Computed values

Formula; Symmetry; Case; Method; Calculated Eg (direct) [eV]
ZrIn₂ZnN₄; #82; using the ZnSc₂ZrN₄ cell parameters; PBEsol0; 3.710
ordered Si₀.₅Sn₀.₅; #166; -; TASK; 1.028
Al₃GaZn₂O₈; #166; under biaxial strain of +2.4% in the (0001) plane, other dimensions fixed; BLYP+U; 3.714
SbBr₃ (antimony(III) bromide); #2; at p = 2 GPa; HSE06+D3(BJ); 2.666